DFT results

When a surface Rh atom (bonded to 9 Rh, and to Cl and Al of the adsorbate; 0.1 Å above the adsorbate-free surface's top heavy atom) beside the adsorbed product of the step AlCl3 → AlCl2* + Cl* on pristine rhodium (111) substrate (adsorbate coverage of 1.01 per nm²) is calculated with r2SCAN ΔSCF on r2SCAN+rVV10 geometries (remark: its lab check passed, but had no case like this; the product may have lower forms), the BE(Rh 3d5/2) relative to the Fermi edge with single-line experimental calibration is 307.02 eV, the Rh 3d5/2 binding energy shift relative to the substrate peak is -0.20 eV, the Rh 3d5/2 CLS in the initial-state approximation, relative to the substrate peak is -0.29 eV and the relaxation contribution to the Rh 3d5/2 chemical shift with respect to the substrate peak is 0.09 eV.